First-principles data

An inhibitor layer of FC6H4NH2 (bound by FC6H4NH2 → C6H5NF* + ½ H2) on clean Cu(111) (surface cell area 1.48 nm²) was studied in RPBE//r2SCAN+rVV10 (remark: r2SCAN+rVV10 missed its lab check on layers' densities and losses; the full layer is unfavourable at 200 °C and 100 Pa), where its full-layer coverage, until sites run out or further molecules gain over 0.5 eV less than the first equals 4.0 molecules per nm².
Within ωB97M-V//r2SCAN+rVV10, an inhibitor layer of trimethoxy(phenyl)silane (bound by SiPh(OMe)3 + H* → SiC8H11O2* + CH4O) on non-crystalline Al₂O₃ with 7.2 surface OH groups per square nanometer (surface cell area 1.11 nm²) (remark: r2SCAN+rVV10 missed its lab check on layers' densities and losses; one patch of a glass that a learned potential made; sensitive to the site; the full layer is bonded otherwise than a lone molecule; the slab has a lower form) is found to have a full-layer coverage, until sites run out or further molecules gain over 1.2 eV less than the first of 2.7 molecules per nm².
An inhibitor layer of trimethoxy(phenyl)silane (bound by SiPh(OMe)3 + H* → SiC8H11O2* + CH4O) on methylated amorphous SiO2 (a model of SiOCH), with 2.8 Si-CH3 and 1.4 OH per nm² (1.45 nm² cell) was studied in r2SCAN+rVV10 (remark: this method missed its lab check on layers' densities and losses; another form might fill its gaps; one patch of a glass that a learned potential made; the slab may have a lower form; this layer may not form), where its full-layer coverage, until sites run out or further molecules gain over 0.5 eV less than the first equals 0.7 molecules per nm².
Within optB88-vdW//r2SCAN+rVV10, an inhibitor layer of trimethoxy(propyl)silane (bound by Si(nPr)(OMe)3 → SiC5H13O2* + CH2O* + ½ H2) on clean Mo(110) (surface cell area 1.54 nm²) (remark: r2SCAN+rVV10 missed its lab check on layers' densities and losses; the first product reacted further) is found to have a full-layer coverage, until sites run out or further molecules gain over 1.5 eV less than the first of 2.0 molecules per nm².